- TlCl (Cmcm): PET-MAD-S 1.6 (machine-learned potential) heat of formation -1.20 eV atom⁻¹ [observed: TlCl (Pm-3m): formation enthalpy = -49.37 kcal/mol (298 K)]
- Ga2Al3As4Sb (R3m): PET-OMat-S+D3(BJ) (machine-learned potential) heat of formation -0.27 eV atom⁻¹
- HfWSi4 (Cmmm): MACE-MPA-0 (machine-learned potential) heat of formation -0.30 eV atom⁻¹
- AgCuNiSn (F-43m): DFT (LDA) heat of formation 0.04 eV atom⁻¹
- W3MoSe7Te (Cm): optB88-vdW (remark: doubtful: it includes the strain energy of another functional's geometry) heat of formation -0.50 eV atom⁻¹
- YScGaN3 (P3m1): PET-OMAD-S (machine-learned potential) heat of formation -1.31 eV atom⁻¹
- Al2PAs (R3m): DFT (r2SCAN) heat of formation -0.69 eV atom⁻¹
- ordered W0.125Mo0.875N (Cm): revPBE heat of formation -0.47 eV atom⁻¹